Calculated properties

| Formula | Space group | System | Functional | Remark | Result |
|---|---|---|---|---|---|
| ScAlN2 | P3m1 | at 5 GPa | PBEsol | - | elastic constant C33 160.7 GPa; elastic constant C44 79.11 GPa; Poisson's ratio (Hill average) 0.355; longitudinal speed of sound in a polycrystal 8.420 km/s; transverse speed of sound in a polycrystal 3.987 km/s; elastic Debye temperature 585.1 K |
| ordered Bi2S0.5Se2.5 | - | nanosheet | rVV10 | - | ionization potential 6.0 eV |
| tungsten disulfide | - | nanosheet, in-plane εxx = εyy = -1.5% | Stillinger-Weber (force field) | without LO-TO splitting | highest zone-center phonon 486 cm-1 |
| scandium niobate | P-4m2 | - | optB86b-vdW | - | hole mass (harmonic mean over directions) 1.278 m_e |